Compound & Space group & Case & Theory & Remark & Result \\
\hline
cubic Ti2C(100) surface & Fd-3m & - & r2SCAN+rVV10 & - & electron work function 3.90 eV \\
monoclinic Cd2CaTe3(101) surface & Cc & - & r2SCAN+rVV10 & - & surface energy γ 0.38 J m-2 \\
K2SiN2 & Ibam & temperature: 300 & HSE06 & - & lattice thermal conductivity along the most conductive direction at room temperature from the Boltzmann transport equation with HSE06 19.19 W/m-K; orientation-averaged phonon thermal conductivity at room temperature excluding phonon-isotope scattering (BTE with the HSE06 hybrid functional) 7.70 W/m-K; proportion of heat-carrying phonon scattering due to 4-phonon interactions at room temperature (Peierls-Boltzmann equation, HSE06 hybrid functional) 10.2 %; phonon MFP at 50% of cumulative κ_L at room temperature from the HSE06 Boltzmann transport equation 11.3 nm; aa component of the lattice thermal conductivity tensor at room temperature (phonon Boltzmann equation, DFT-HSE06) 1.19 W/m-K; lattice thermal conductivity along the b axis at room temperature from the Boltzmann transport equation with HSE06 1.15 W/m-K \\
monoclinic Bi2Sr2O2S3 & C2/m & - & r2SCAN+rVV10 & - & shear elastic modulus 27 GPa; Young's modulus 70 GPa \\
monoclinic GaNb8C4 & C2/m & - & r²SCAN & - & shear elastic modulus 83 GPa; Young's modulus 219 GPa \\
triclinic MoVFeO7 & P-1 & - & HSE06, on the structure from r2SCAN+U+rVV10, of the electrons alone, at long wavelengths & - & birefringence Δn 0.145; index of refraction (n) 2.018 \\
trigonal Ti4Ni15O24 & P-3m1 & - & r2SCAN+U & without scattering by spins & κ_ph,a (300 K, r2SCAN+U BTE) 15.81 W/m-K; lattice thermal conductivity along the b axis at room temperature (BTE, r2SCAN+U) 15.81 W/m-K; c-axis lattice thermal conductivity at room temperature from the Boltzmann transport equation with r2SCAN+U 14.69 W/m-K; r2SCAN+U Boltzmann-transport lattice thermal conductivity κ_l along the highest-κ direction at room temperature 15.81 W/m-K; average lattice thermal conductivity of the isotopically pure crystal at room temperature (BTE, r2SCAN+U) 15.81 W/m-K \\
Mg2GaAsN4 & Pmn21 & temperature: 300, mass of: Ga, mass: 114.8 & Boltzmann equation in r2SCAN, with Ga's mass set to 114.8 & - & coherence fraction κ_C/(κ_P + κ_C) at room temperature from r2SCAN BTE calculations with one element's mass modified 0.40 %; four-phonon contribution to the total scattering rate of heat-carrying phonons at room temperature with one element's mass modified (BTE, r2SCAN) 2.0 %; Λ_50 at room temperature (phonon BTE, r2SCAN, mass of one element changed) 319.2 nm; BTE-calculated LTC along the a axis at room temperature using r2SCAN with one element assigned a different mass 54.38 W/m-K; b-axis lattice thermal conductivity at room temperature (BTE, r2SCAN) with the atomic mass of one element changed 38.06 W/m-K; κ_L along c at room temperature (r2SCAN BTE, mass of one atomic species changed) 56.10 W/m-K \\
tetragonal ordered Mg0.5Hg0.5SiP2 & I-4 & - & r2SCAN+rVV10 & - & average volume per atom 20.8 A^3/atom \\
tetragonal Ga2CuAsS2 & I-4m2 & - & strained cells' levels (r2SCAN, without spin-orbit coupling) & - & conduction-band deformation potential 5.2 eV \\
orthorhombic Nb3HfC4 & Cmmm & - & r2SCAN, from the optical spectrum & - & free-carrier plasma frequency ω_p 5.93 eV \\
tetragonal ordered MgSe0.5S0.5 & P-4m2 & - & r2SCAN+rVV10 & - & κ_ph,a (300 K, r2SCAN BTE) 21.15 W/m-K; component of the lattice thermal conductivity tensor along b at room temperature (DFT-r2SCAN, BTE) 21.15 W/m-K; c-axis phonon thermal conductivity κ_ph at room temperature (Boltzmann transport equation, r²SCAN meta-GGA) 16.52 W/m-K; r2SCAN BTE mean free path Λ_50 at 50% thermal conductivity accumulation at room temperature 95.6 nm; directionally averaged lattice thermal conductivity κ_l at room temperature for a monoisotopic composition (Peierls–Boltzmann equation, r2SCAN) 20.99 W/m-K; four-phonon (4ph) share of scattering among the phonons responsible for heat transport at room temperature from the Peierls–Boltzmann equation in r2SCAN 11.1 % \\